Calculated properties

ordered HgPbAs0.5PSb0.5 (C2, #5) / DFT-LDA / calculated band gap 0.00 eV
CuAgZnSnS4 (I-4) / r²SCAN / cell volume per atom 21.3 Å³ per atom